{"formula": "Fr2VTeSe2", "sg": "C2/m", "xc": "r2SCAN+rVV10", "hole mass (along b) [m_e]": 3.6, "hole mass (at 2° from c) [m_e]": 16}
{"formula": "Ca2HfS4", "sg": "Pbam", "xc": "r²SCAN", "hole mass (along b) [m_e]": 0.78, "hole mass (along c) [m_e]": 0.85, "hole mass (along a) [m_e]": 1.8}